First-principles data

Crystal	Symmetry	experiment	Theory	Result
GeW$_{2}$O$_{6}$	I4/mmm, No. 139	-	r²SCAN	density 5.53 g/cm³; energy above competing phases 311 meV/atom; cohesive energy 5.86 eV/atom; states at Fermi level 0.17 per eV per atom
Ti3VFe4Co4Si4	Fm-3m	-	r²SCAN	density 6.95 g/cm³; energy above competing phases 31 meV/atom; cohesive energy 5.22 eV/atom; states at Fermi level 0.39 per eV per atom
CuTiO$_{2}$(TeO$_{3}$)	P2$_{1}$/c, No. 14	-	r²SCAN+rVV10	density 5.34 g/cm³; energy above competing phases 62 meV/atom; cohesive energy 5.06 eV/atom
MgMn$_{2}$ZnGe$_{2}$	P4mm, No. 99	-	r²SCAN	density 5.73 g/cm³; energy above competing phases 41 meV/atom; cohesive energy 3.07 eV/atom; states at Fermi level 0.38 per eV per atom
Ag$_{2}$ZnRuO$_{4}$	Pmma, No. 51	-	r²SCAN	density 7.26 g/cm³; energy above competing phases 9 meV/atom; cohesive energy 4.02 eV/atom
VOBr	Pmmn, No. 59	density = 4.53 g/cm³ (X-ray density)	r²SCAN+rVV10	density 4.54 g/cm³; energy above competing phases 17 meV/atom; cohesive energy 5.09 eV/atom
HfCoPd2	P4/mmm	-	PBEsol	density 12.90 g/cm³; energy above competing phases 109 meV/atom; states at Fermi level 0.64 per eV per atom
tetragonal CoCuB₂O₅	No. 132	-	r²SCAN+U	density 3.26 g/cm³; energy above competing phases 223 meV/atom
Ta4Si	Cmmm	-	r²SCAN	density 14.69 g/cm³; energy above competing phases 158 meV/atom; cohesive energy 7.53 eV/atom; states at Fermi level 0.81 per eV per atom
Zr$_{2}$WO$_{7}$	I4/mcm, No. 140	-	r²SCAN+rVV10	density 5.36 g/cm³; energy above competing phases 239 meV/atom; cohesive energy 7.00 eV/atom
CuIn$_{3}$Te$_{5}$	Cc, No. 9	CuIn3Te5 (sphalerite, F-43m): density = 5.94 g/cm³ (experimental, not X-ray)	r²SCAN+rVV10	density 5.80 g/cm³; energy above competing phases 17 meV/atom; cohesive energy 3.10 eV/atom
ZnAuF$_{3}$	P2$_{1}$/c, No. 14	-	r²SCAN	density 8.09 g/cm³; energy above competing phases 47 meV/atom; cohesive energy 3.34 eV/atom; states at Fermi level 0.18 per eV per atom
BiScTe$_{3}$	P2$_{1}$/m, No. 11	-	r²SCAN+rVV10	density 6.29 g/cm³; energy above competing phases 13 meV/atom; cohesive energy 3.70 eV/atom
V$_{3}$B$_{4}$	Immm, No. 71	density = 5.5 g/cm³ (specific gravity)	r²SCAN	density 5.51 g/cm³; energy above competing phases 6 meV/atom; cohesive energy 6.42 eV/atom; states at Fermi level 0.38 per eV per atom
NbMnAuSnSi	P2$_{1}$/m, No. 11	-	r²SCAN	density 9.12 g/cm³; energy above competing phases 187 meV/atom; cohesive energy 4.43 eV/atom; states at Fermi level 0.45 per eV per atom
FeVS$_{2}$Cl$_{2}$	Cc, No. 9	-	r²SCAN+D4	density 3.34 g/cm³; energy above competing phases 66 meV/atom